Formula & Case & Theory & Remark & Result \\
\hline
gas-phase proton-transfer ligand exchange between MoO₂Cl₂ and CH₃C(O)OH forming MoO₂(CH₃C(O)O)Cl + HCl & - & ωB97M-V//ωB97X-D3(BJ) & this method missed its lab check on activation energies & activation enthalpy at 298 K (from separated reactants, singlet path) 15.3 kJ/mol \\
gas-phase ligand exchange Pt(acac)2 + AlI3 → Pt(acac)I + Al(acac)I2 & acac: acetylacetonate & PBE0-D3(BJ)//ωB97X-D3(BJ) & not checked against measurements; a far lower saddle may exist & activation enthalpy at 298 K (from separated reactants, singlet path) -2.1 kJ/mol \\
gas-phase proton-transfer reaction SiBr₃NH₂ + NH₃ → SiBr₂(NH₂)₂ + HBr & - & PBE0-D3(BJ)//ωB97X-D3(BJ) & the same calculation in ωB97M-V missed its lab check on activation energies; the saddle lies below the separated products & activation enthalpy at 298 K (from separated reactants, singlet path) 7.4 kJ/mol \\
gas-phase proton-transfer reaction Rh(CH₂CHCH₂)(CO)₂ + CH₃SH → Rh(CH₃S)(CO)₂ + CH₃CHCH₂ & - & CCSD(T)//ωB97X-D3(BJ) & the same calculation in ωB97M-V missed its lab check on activation energies; its basis overbinds saddles with such heavy atoms, so the barrier is probably too low & activation enthalpy at 298 K (from separated reactants, singlet path) 40.4 kJ/mol \\
gas-phase proton-transfer reaction BCl₂F + HF → BClF₂ + HCl & - & ωB97M-V//ωB97X-D3(BJ) & this method missed its lab check on activation energies & activation enthalpy at 298 K (from separated reactants, singlet path) 48.7 kJ/mol \\
homogeneous gas reaction WO₂Cl₂ + GeH₄ → W(GeH₃O)(OH)Cl₂ (addition route) & - & PBE0-D3(BJ)//ωB97X-D3(BJ) & not checked against measurements; strong spin-orbit coupling is left out & activation enthalpy at 298 K (from separated reactants, singlet path) 194.1 kJ/mol \\
the gas-phase protolysis Sn(OH)3Cl + H2O → Sn(OH)4 + HCl & - & r²SCAN-D4//ωB97X-D3(BJ) & the same calculation in ωB97M-V missed its lab check on activation energies; the saddle lies below the separated products & activation enthalpy at 298 K (from separated reactants, singlet path) 19.3 kJ/mol \\
the gas-phase silylation VOCl3 + SiHCl3 → VO(SiCl3)Cl2 + HCl & - & ωB97M-V//ωB97X-D3(BJ) & not checked against measurements & activation enthalpy at 298 K (from separated reactants, singlet path) 170.7 kJ/mol \\
the gas-phase ligand exchange WH2Cp2 + SiH2I2 → WHCp2I + SiH3I & - & PBE0-D3(BJ)//ωB97X-D3(BJ) & not checked against measurements; part of the path wasn't followed, so the barrier may be higher & activation enthalpy at 298 K (from separated reactants, singlet path) 95.0 kJ/mol \\
gas-phase reaction CoCp2 + Si(NH2)4 → Co(NH2)Cp + Si(NH2)3(cyclo[CHCHCHCHCH]) & second reactant: a molecular model of an amino group; surface modeled: silicon nitride & ωB97M-V//ωB97X-D3(BJ) & not checked against measurements; the saddle lies below the separated products; another of the model's groups binds in the highest saddle, which may lie too low & activation enthalpy at 298 K (from separated reactants, quartet path) 117.1 kJ/mol \\
gas-phase abstraction Rh(EtCp)(cod) + H → Rh(cyclo[C(CHCH3)CHCHCHCH])(cod) + H2 & cod: 1,5-cyclooctadiene & ωB97M-V//ωB97X-D3(BJ) & this method missed its lab check on activation energies & activation enthalpy at 298 K (from separated reactants, doublet path) 16.3 kJ/mol \\
the gas-phase ligand exchange GeH2(CH2CH3)2 + Zn(C2H5)2 → GeH(CH2CH3)3 + ZnH(C2H5) & - & PW6B95-D3(BJ)//ωB97X-D3(BJ) & not checked against measurements & activation enthalpy at 298 K (from separated reactants, singlet path) 123.5 kJ/mol \\
gas-phase abstraction from GaF₃ by SiCl₃ to form GaF₂ and SiCl₃F & - & PW6B95-D3(BJ)//ωB97X-D3(BJ) & the same calculation in ωB97M-V missed its lab check on activation energies & activation enthalpy at 298 K (from separated reactants, doublet path) -29.2 kJ/mol \\
the gas-phase protolysis SiCl3OCH3 + CH3OH → SiCl2(OCH3)2 + HCl & - & ωB97M-V//ωB97X-D3(BJ) & this method missed its lab check on activation energies & activation enthalpy at 298 K (from separated reactants, singlet path) 55.4 kJ/mol \\
gas-phase proton-transfer reaction RhH(PF₃)₄ + HCl → RhCl(PF₃)₄ + H₂ & - & PW6B95-D3(BJ)//ωB97X-D3(BJ) & the same calculation in ωB97M-V missed its lab check on activation energies & activation enthalpy at 298 K (from separated reactants, singlet path) 134.4 kJ/mol \\
gas-phase ligand exchange WH2Cp2 + SiH3N(CH3)2 → WH(N(CH3)2)Cp2 + SiH4 & - & PW6B95-D3(BJ)//ωB97X-D3(BJ) & not checked against measurements; part of the path wasn't followed, so the barrier may be higher & activation enthalpy at 298 K (from separated reactants, singlet path) 219.1 kJ/mol \\